DFT results

## Ni3B (R-3c)
SevenNet-0 (machine-learned potential) results
C44: 44.84 GPa

## Tl2In2IClBr2 (P4mm)
HSE06@PBE results
calculated Eg: 2.11 eV